r2SCAN meta-GGA predicts that calcium palladium silicide (Ca$_{2}$Pd$_{5}$Si$_{3}$) (#72) has an average Ca Bader charge of 1.46 e, an average Pd Bader charge of -0.93 e and an average Si Bader charge of 0.58 e.
r2SCAN meta-GGA predicts that dysprosium tantalum oxide (DyTa$_{7}$O$_{19}$) (#188) has an n-type DOS effective mass of 8.0 m0, an effective density of states in the conduction band at 300 K of 5.6e+20 cm^-3, an energy offset of the second conduction band from the first of 0.00 eV, a m$_{h}$ of 8.7 m0, a valence band DOS mass of 11 m0 and an effective density of states in the valence band at 300 K of 9e+20 cm^-3.
r²SCAN+rVV10 gives Ba2Sn3Sb6 (Pnma) an electron occupation of the 5p subshell per barium atom of 6.0, an occupied Ba 5p band centre relative to the VBM of -13.93 eV, an electron occupation of the 5s subshell per tin atom of 1.6, an occupied Sn 5s band centre relative to the VBM of -7.11 eV, an electron occupation of the 5p subshell per tin atom of 2.4 and an occupied Sn 5p band centre relative to the VBM of -3.31 eV.
r²SCAN+U+rVV10 predicts that cobalt platinum chloride (CoPtCl$_{6}$) (#15) has a mean atomic volume of 22.6 A^3/atom.